| Crystal | System | Functional | Remark | C_Q(⁶⁷Zn) [MHz] |
|---|---|---|---|---|
| InGaZnO$_{4}$ (amorphous) | Zn atom (bonded to 4 O; 3.45 Å from the defect) at an O vacancy (charge +2; the missing O was bonded to 1 In, 1 Ga and 1 Zn; nearest metals Ga at 2.1 Å, Zn at 2.1 Å, In at 2.5 Å, Ga at 3.0 Å and Zn at 3.4 Å) | LAK on r²SCAN geometries | such values missed their lab check; a learned potential made the glass | -19.5 |